| formula | space group | system | theory | result |
|---|---|---|---|---|
| Ta2NbCN2 | P3m1 | - | r2SCAN | DOS within ~0.2 eV of E_F 0.394 states/eV per atom |
| trigonal Cu2Pt | P-3m1 | +1.5% biaxial strain in the (0001) plane | revPBE | volume 14.0 A^3/atom |
| tetragonal H2MgNi | P4/mmm | +2% biaxial strain in the (001) plane | PET-OMAD-S (machine-learned potential) | volume 8.4 A^3/atom |
| AuH | P63mc | - | PBEsol | mass density 14.23 g/cm³; a-axis lattice constant 2.975 angstrom; unit-cell parameter c 6.028 angstrom; average of the 4 shortest interatomic distances from the Au site 1.970 angstrom |
| α-quartz germania | P3221 | - | GLLB-SC | CBM effective mass 0.46 m₀ |
| orthorhombic Al2CoNi2Ti | Amm2 | -0.8% uniaxial strain along [010] | LDA | DOS within ~0.2 eV of E_F 0.607 states/eV per atom |
| rhombohedral C3N8Si3 | R3 | - | PET-OMat-S+D3(BJ) (machine-learned potential) | volume 8.9 A^3/atom |
| monoclinic Cs3GaP2 | C2/c | - | PBE0@PBE | calculated E_g 2.43 eV |